Calculated properties

Q: What does ωB97M-V//r2SCAN+rVV10 give for the reaction Ti(Me2amd)* + H(Me2amd)(g) → Ti(Me2amd)2* + H* (on O) (Me2amd = N,N'-dimethylacetamidinate) at a top Ti atom (originally bonded to 5 O) on pristine rutile TiO2(110) (periodic surface cell, 1.15 nm² in area) (remark: not checked against measurements; a state may be metastable; crowded by its periodic images; sensitive to the slab's thickness)?
A: The reaction energy of the ligand's uptake is -0.40 eV.

Q: What does r2SCAN-D4//ωB97X-D3(BJ) give for the gas-phase dissociative ionization e⁻ + AsMe2(NHtBu) → AsMe2 + NHtBu⁺ (rearranged) + 2 e⁻ (remark: not checked against measurements)?
A: The thermochemical threshold energy at 0 K is 7.51 eV.

Task: estimate the RPBE//r2SCAN+rVV10 result for the etch step (*O)3Si(OH) + H2O(g) → (*O)2Si(OH)2 + *OH (H2O breaking the Si-O back bond, with a neighbouring group of the surface as the proton's relay) on α-quartz SiO2(10-10) at 7.6 vicinal silanol groups/nm² (simulation box with 1.31 nm² in-plane area) (remark: not checked against measurements).
Answer: adsorption energy before reaction (negative if bound) -0.26 eV, reaction energy (from the separated reactants to the product) 2.18 eV and reaction energy (from the separated reactants to the product, at the best site found) 0.33 eV

Q: What does r2SCAN+rVV10 on rescaled r2SCAN geometries give for chlorine trapped by the aluminum vacancy in intermetallic NbAl3 [I4/mmm] (minimum-energy site among the crystallographically distinct Al positions) (remark: not checked against measurements)?
A: The log10 of the vacancies per host atom needed to trap half of the Cl (100 °C) is -63.2, the log10 of the vacancies per host atom needed to trap half of the Cl (400 °C) is -35.1 and the log10 of the vacancies per host atom needed to trap half of the Cl (800 °C) is -22.0.

Q: What does r2SCAN on r2SCAN+rVV10 geometries give for an O atom (in C5H7O2; bonded to C, and to Al of the surface; one of 2 alike) of reacted acetylacetone (enol) (split into C5H7O2 (on Al) and H (on O)) on Al2O3 (amorphous, bare surface) (surface concentration Γ = 0.90 nm⁻²) (remark: one small patch, and a learned potential made the glass; other products may be lower)?
A: The Bader charge of O (ground state) is -1.33 e, the Bader charge of O (with the core hole, counting its charge) is -0.78 e and the adsorbate's gain of Bader electrons with the core hole (which overstates the charge transfer) is 0.10.

Q: What does DFT-PBEsol give for BAs [F-43m] ([111] tensile test at a constant confining pressure of 4 GPa, other stresses relaxed, stress and strain measured from the hydrostatically compressed state) (remark: not checked against measurements)?
A: The ideal tensile strength (first peak of the true stress) is 33.9 GPa and the engineering tensile strain at the peak stress is 16.6 %.

Task: estimate the r2SCAN+rVV10//rev-vdW-DF2 result for HCOO adsorbed on a (111) iridium surface already carrying 1.9 ethylcyclopentadienyl ligands per square nanometer (slab area 1.61 × 10⁻¹⁴ cm² per cell) (remark: the same calculation in rev-vdW-DF2 missed its lab check on clean surfaces; the clean surface's cell may differ in width).
Answer: change in adsorption energy from the clean surface (positive if weaker) 0.09 eV

Task: estimate the binary-encounter-Bethe (BEB) theory on Hartree-Fock orbitals with an ωB97M-V threshold result for gaseous La(NMe2)3 (name: tris(dimethylamido)lanthanum) (remark: not checked against measurements).
Answer: peak total electron-impact ionization cross section 29.4 Å² and electron energy at the peak of the ionization cross section 74 eV

Task: estimate the DFT-HSE06 result for interstitial Li diffusion in sphalerite (ZnS) (path: the lowest for long-range travel, charge +1) (remark: not checked against measurements).
Answer: migration barrier 0.59 eV, migration volume (positive if pressure raises the barrier) 1.3 Å³, slope of the migration barrier with tensile biaxial strain in the (001) plane -5 meV/%, slope of the migration barrier with tensile strain under uniaxial stress along [110] (minimum over orientations) -10 meV/% and slope of the migration barrier with tensile strain under uniaxial stress along [110] (maximum over orientations) 5 meV/%

Q: What does LAK on r2SCAN geometries give for an In atom (bonded to 5 O; to 6 O without the defect; 2.93 Å from the defect) at an O vacancy (charge 0; the missing O was bonded to 3 In and 1 Zn; nearest metals In at 1.6 Å, Zn at 1.8 Å, In at 2.0 Å, In at 2.9 Å and In at 3.7 Å) in amorphous InZnO_x (In/Zn = 2/1) (remark: such values missed their lab check, which had only other elements; a learned potential made the glass; includes a lasting rearrangement of the glass)?
A: The quadrupole coupling C_Q of ¹¹⁵In is 301 MHz.

Task: estimate the harmonic transition-state theory on rev-vdW-DF2 result for the reaction N(CH3)2* → CH3NCH2* + H* on Pt(111) (remark: this method missed its lab check on barriers).
Answer: log10 of the forward rate constant in s⁻¹ (200 °C) 10.4, log10 of the forward rate constant in s⁻¹ (300 °C) 10.9, log10 of the forward rate constant in s⁻¹ (400 °C) 11.3 and log10 of the backward rate constant in s⁻¹ (300 °C, per site at unit coverages) 6.0

Q: What does ωB97M-V/SMD//B3LYP-D4 give for TS2 of acidic (H3O⁺) aqueous hydrolysis of the Si–N bond, Si(NH2)3–NH2 Si3N4 model cluster (4 further explicit waters, etchant at 1 mol/L, associative path; at this point: H transfer)?
A: The Si-N Wiberg bond order (bond to the leaving group) is 0.82, the intrinsic atomic orbital charge on the central Si is 1.73 e and the intrinsic atomic orbital charge on the leaving N is -1.04 e.

Task: estimate the HSE06 on r2SCAN geometries result for a Ga atom (bonded to 5 O; 3.51 Å from the defect) at an O vacancy holding two H (charge +2; as one H on metal and a hydroxyl; the missing O was bonded to 2 Ga and 1 Zn; nearest metals Ga at 1.7 Å, Zn at 2.0 Å, Ga at 2.5 Å, Zn at 2.9 Å and Ga at 3.1 Å) in amorphous GaZnO_x (Ga/Zn = 2/1) (remark: such values missed their lab check; a learned potential made the glass; includes a lasting rearrangement of the glass).
Answer: quadrupole coupling C_Q of ⁷¹Ga -14.1 MHz

Task: estimate the ωB97M-V//ωB97X-D3(BJ) result for the gas-phase oxidative addition of SiH2Cl2 to Ir(Me-amd)(CO)2, giving Ir(Me-amd)(SiH2Cl)Cl(CO)2 (Me-amd: N,N'-dimethylacetamidinate).
Answer: Eckart tunneling factor at the highest transition state (100 °C) 1, Eckart tunneling factor at the highest transition state (200 °C) 1, Eckart tunneling factor at the highest transition state (300 °C) 1 and Eckart tunneling factor at the highest transition state (400 °C) 1

Q: What does ωB97M-V/SMD//B3LYP-D4 with 12 explicit outer waters and a learned potential's vibrations give for the aqueous conversion of [Mn(C2H3O2)(OH)(H2O)4] (octahedral, sextet, ligand bound by 1 carboxyl O) to [Mn(C2H3O2)(OH)(H2O)3] (octahedral, sextet, ligand bound by 2 carboxyl O) (balanced by liquid water; ligand, in any protonation state: acetate) (remark: not checked against measurements; unsure by about 10 kJ/mol)?
A: The standard Gibbs energy change at 25 °C is 10.0 kJ/mol.

Q: What does RPBE on r2SCAN geometries give for a Ge_Si center in ruthenium silicide (RuSi) [Pm-3m] (chemical-potential range limited by precipitation of the pure elements or by vacancies forming spontaneously, without other compounds as competing phases) (remark: not checked against measurements)?
A: The solution energy (Ru-rich, Ge from bulk Ge) is 0.43 eV and the solution energy (Si-rich, Ge from bulk Ge) is 0.90 eV.

Q: What does DFT-r2SCAN give for an O atom (bonded to 3 Ga; 3.58 Å from the defect) at interstitial H (charge +1; as a hydroxyl; nearest metals Ga at 2.4 Å, Ga at 2.4 Å, Ga at 2.7 Å, In at 3.1 Å and Ga at 3.1 Å) in amorphous In-Ga-Zn oxide (In:Ga:Zn = 1:4:1) (remark: such values missed their lab check; a learned potential made the glass)?
A: The quadrupole coupling C_Q of ¹⁷O is 6.06 MHz and the field-gradient asymmetry η is 0.12.

Q: What does DD-PBE0 on HSE06 geometries give for W on Hf's site in HfZrO4 [Pc] (polar orthorhombic phase, Hf and Zr in alternate (001) planes, charge 0, spin 1, about C1 symmetry, nucleus: Hf with 7 O at 2.05 to 2.25 Å, 3.53 Å from the atom with the most spin)?
A: The net spin on the atom (in its Voronoi cell) is 0.003 electrons.

Q: What does RPBE give for As substituting for Si at the coincidence interface of tetragonal MoSi2(110) with TiN(001) (1.06 nm² of interface per solute atom, surface cell ratio 6:12, relative rotation 1.7°, residual TiN strain 2.7% / -3.8%) (remark: the same calculation in r2SCAN missed its lab check; an idealized interface, with no sites tried inside the TiN)?
A: The Rice-Wang change in the work of separation per solute atom (negative if embrittling) (solute on the TiN fracture surface) is 1.09 eV.

Task: estimate the HISS result for As on Si's site next to interstitial H in 4H-SiC [P63mc] (on the quasi-cubic site of Si, net spin 0 μB at charge +2 and 1 μB at charge +1, in a metastable form at charge +2) (remark: one charge is never the lowest (negative U); the pair isn't bound at some charges; from an extrapolated curve; such values missed their lab check).
Answer: relaxation energy (charge +1, from the geometry of charge +2) 3.08 eV

Q: What does ωB97M-V//ωB97X-D3(BJ) give for the gas-phase protolysis BBr3 + PH3 → BBr2PH2 + HBr?
A: The Eckart tunneling factor at the highest transition state (100 °C) is 2, the Eckart tunneling factor at the highest transition state (200 °C) is 1.5, the Eckart tunneling factor at the highest transition state (300 °C) is 1.3 and the Eckart tunneling factor at the highest transition state (400 °C) is 1.2.

Q: What does optB88-vdW on rev-vdW-DF2 geometries give for an ordered monolayer of the carboxylic acid C7H6O2 (R-COOH → RCOO* + ½ H2, R = phenyl) on pristine (111) facet of Ag (areal density 3.47 nm⁻², 1-molecule supercell) (remark: not checked against measurements)?
A: The reaction energy per molecule (from the uncoated surface and the gas, negative if favourable) is -0.69 eV.

Task: estimate the PBEsol on HSE06 geometries result for the (Ti_Mg–N_O) defect complex in B1 MgO (charge +2, spin 1/2, about C2v symmetry, nucleus: O with 1 Ti at 2.01 Å and 5 Mg at 2.14 to 2.23 Å, 4.01 Å from the atom with the most spin).
Answer: isotropic ¹⁷O hyperfine coupling a 1.64 MHz, axial ¹⁷O hyperfine coupling b (A∥ = a + 2b) 0.27 MHz, quadrupole coupling eQVzz/h of ¹⁷O -0.19 MHz and net spin on the atom (in its Voronoi cell) -0.001 electrons

Task: estimate the HSE06 ΔSCF on r2SCAN geometries result for the (Ta_Hf–S_O) defect complex in monoclinic HfO2 [P2_1/c] (charge +1, on the O site with 3 Hf at 2.04 to 2.14 Å, atom: S with 1 Ta at 2.32 Å, 4 Hf at 2.40 to 3.21 Å and 8 O at 2.64 to 2.99 Å, part of the defect) (remark: such values missed their lab check, which had only other elements).
Answer: core-level S 2p binding-energy shift (relative to S on O's site at charge 0) 0.50 eV

Task: estimate the DFT-r2SCAN result for an O atom (bonded to 2 Ga and 1 Zn; 2.86 Å from the defect) at interstitial H (charge -1; as H on metal; nearest metals Ga at 1.7 Å, Zn at 1.8 Å, Zn at 2.3 Å, Ga at 2.4 Å and Ga at 3.5 Å) in amorphous InGaZnO_x (In/Ga/Zn molar ratio 1/1/2) (remark: such values missed their lab check; a learned potential made the glass; usually not the lowest form at this charge).
Answer: quadrupole coupling C_Q of ¹⁷O 5.37 MHz and field-gradient asymmetry η 0.47

Q: What does DFT-HSE06 give for the (Ga_Zr–Cl_O) defect complex in monoclinic ZrO2 (charge +1, spin 1/2, on the O site with 3 Zr at a mean 2.09 Å, about C1 symmetry, nucleus: O with 2 Zr at 2.05 to 2.11 Å and 1 O at 2.26 Å, with the most spin) (remark: this charge is never the stable one)?
A: The isotropic ¹⁷O hyperfine coupling a is -52.9 MHz, the axial ¹⁷O hyperfine coupling b (A∥ = a + 2b) is -101 MHz, the quadrupole coupling eQVzz/h of ¹⁷O is -11.3 MHz, the field-gradient asymmetry η is 0.26, the net spin on the atom (in its Voronoi cell) is 0.644 electrons and the net s spin on the atom (in its PAW sphere) is 0.011 electrons.

Task: estimate the transition-state theory on r2SCAN+rVV10 result for the etch step Cl2(g) → Cl (on the site's neighbour Si) + Cl (on the site's own Si), with the surface's Si-Si parted (the first reaction of Cl2 near the Si-Si back bond of (*Si)(*SiH)2SiH) on Si(110), with one H on each top Si atom (1.25 nm² cell) (remark: this method missed its lab check on barriers; another bond may react more easily).
Answer: log10 of the rate of crossing the barrier in s⁻¹ (from the gas at 1 Torr, per free site, 25 °C) -4.3, log10 of the rate of crossing the barrier in s⁻¹ (from the gas at 1 Torr, per free site, 250 °C) -1.2, log10 of the rate of crossing the barrier in s⁻¹ (from the gas at 1 Torr, per free site, 600 °C) 0.6, log10 of the rate constant of crossing the barrier in s⁻¹ (from the adsorbed state, 25 °C) 2.1 and log10 of the rate constant of crossing the barrier in s⁻¹ (from the adsorbed state, 250 °C) 6.5

Q: What does DFT-PBEsol give for a single H adatom on clean InAs(110) (remark: the same calculation in r2SCAN+rVV10 missed its lab check on barriers)?
A: The hopping diffusion barrier in the easiest direction is 0.867 eV and the hopping diffusion barrier in the second easiest direction is 1.012 eV.

Q: What does HSE06 ΔSCF give for a Ga atom (bonded to 4 N at 1.93 to 1.99 Å; 3.4 Å from the defect's centre; 4.2 Å into the GaN from the interface at the N face (000-1) of GaN) at interstitial H (charge +1; 5.4 Å into the GaN from the interface at the N face (000-1) of GaN) in a stack of Al2SiO5 on GaN(0001) (remark: atoms' shifts narrowly missed their lab check; one small model of the interface)?
A: The core-level Ga 2p binding-energy shift (relative to the mean line inside the GaN without the defect) is 0.50 eV.

Task: estimate the TASK on r2SCAN+rVV10 geometries result for a short-circuited TiN(111)/ZrO2(001)/TiN(111) capacitor with a polar Pca2_1 film and Ti-terminated electrodes (8 cation planes thick, rock-salt TiN strained to fit the film, abrupt single-domain model, polarization counted from cubic fluorite, with 1/2 O removed and 1/2 N added for each outermost cation at its top interface, at the top electrode) (remark: the same calculation in r2SCAN+rVV10 missed its lab check; a band edge is near the Fermi level in r2SCAN+rVV10, so carriers may spill into the film; electrons in the film probably pin an interface's barrier; includes any change in the interface's bonding).
Answer: change in the electron barrier on polarization switching (pointing away from the electrode minus toward it) 1.09 eV

Task: estimate the PBEsol ΔSCF on r2SCAN geometries result for the (Vac_O–P_Si) defect complex in zircon-type HfSiO4 (charge +1, atom: P with 3 O at 1.60 to 1.61 Å, part of the defect) (remark: such values missed their lab check, which had only other elements).
Answer: core-level P 2p binding-energy shift (relative to P on Si's site at charge +1) -1.71 eV

Task: estimate the DFT-HSE06 result for the (N_Ge–C_Ge) defect complex in α-Ge (at the measured lattice, charge 0, spin 1/2, about C3v symmetry, nucleus: Ge with 4 Ge at 2.44 to 2.45 Å, 6.4 Å from the atom with the most spin, mean of 3 alike) (remark: the isotropic part lacks core polarization).
Answer: isotropic ⁷³Ge hyperfine coupling a -1.98 MHz and axial ⁷³Ge hyperfine coupling b (A∥ = a + 2b) -0.48 MHz